* Nb5RuGe2 [P-4m2]: PBEsol lowest optical phonon at the zone centre (negative if imaginary) 136.2 cm⁻¹
* Pt2Zn intermetallic [Fd-3m, no. 227]: PET-OMAD-S (machine-learned potential) lowest optical phonon at the zone centre (negative if imaginary) -91.12 cm⁻¹
* Ta2P2SO [P-1]: MACE-MPA-0 (machine-learned potential) lowest optical phonon at the zone centre (negative if imaginary) 71.06 cm⁻¹
* CaRuFeP2 (calcium ruthenium iron phosphide) [I-4m2, no. 119]: PBEsol lowest optical phonon at the zone centre (negative if imaginary) 185.4 cm⁻¹
* MnCrF6 (manganese chromium fluoride) [R-3, no. 148]: PET-OMat-S (machine-learned potential) lowest optical phonon at the zone centre (negative if imaginary) -455.7 cm⁻¹
* SrCuSe2 (strontium copper selenide) [P4/mmm, no. 123]: SevenNet-0 (machine-learned potential) lowest optical phonon at the zone centre (negative if imaginary) 53.45 cm⁻¹
* Ag7Pb intermetallic [Fm-3m, no. 225]: PBEsol lowest optical phonon at the zone centre (negative if imaginary) 54.12 cm⁻¹
* IrNi7 [Fm-3m]: MACE-MPA-0 (machine-learned potential) lowest optical phonon at the zone centre (negative if imaginary) 103.3 cm⁻¹
* MgZnSe2 (magnesium zinc selenide) [P-6m2, no. 187], uniaxial [0001] strain of +3%, laterally clamped: PET-MAD-S 1.6+D3(BJ) (machine-learned potential) lowest optical phonon at the zone centre (negative if imaginary) -121.4 cm⁻¹
* Mn4Pd8MgGaBi2 [C2/m]: PBEsol lowest optical phonon at the zone centre (negative if imaginary) 41.99 cm⁻¹
* InAl3N2As2 [Cm]: MACE-MPA-0 (machine-learned potential) (remark: doubtful: it relaxed to a cell whose proportions differ from the given one's by over 8%) lowest optical phonon at the zone centre (negative if imaginary) 64.53 cm⁻¹
* Al2SeSCl2 [Pm]: rev-vdW-DF2 lowest optical phonon at the zone centre (negative if imaginary) 69.72 cm⁻¹, onset of strong absorption (10 per μm) 4.214 eV, reflectance at 589 nm 14.50 %, refractive index at 589 nm 2.230, extinction coefficient at 589 nm 0.000, refractive index at 193 nm 1.940
* Dy3Zn3Si2Ge [P-62m]: MACE-MPA-0 (machine-learned potential) lowest optical phonon at the zone centre (negative if imaginary) 77.99 cm⁻¹
* AgNa2Cl3 [P-3m1]: HSE06 lowest optical phonon at the zone centre (negative if imaginary) 58.68 cm⁻¹
* Zn7Al [Fm-3m]: PET-OMAD-S (machine-learned potential) lowest optical phonon at the zone centre (negative if imaginary) 75.90 cm⁻¹
* Hg4ZnSeTe4 [R3m, no. 160]: Stillinger-Weber (force field) lowest optical phonon at the zone centre (negative if imaginary) 22.32 cm⁻¹